Simulation summary

Q: What does r²SCAN give for B6C5W8 (R-3m)?
A: The magnetization M is 0.00 Bohr magnetons per atom.

Q: What does r2SCAN+rVV10 give for AgF6Ni2 (P21/c)?
A: The maximum local moment m_max is 1.67 μ_B, the magnetic polarization J is 0.00 T and the energy of the lowest non-ferromagnetic order relative to the ferromagnetic state is -28 meV per magnetic atom.

Task: estimate the HSE result for Al2CdN4Sn (Pc).
Answer: calculated bandgap 2.57 eV

Task: estimate the r2SCAN+rVV10 result for orthorhombic cesium calcium iodide (Pnma).
Answer: shear modulus of elasticity 8 GPa and Young modulus 20 GPa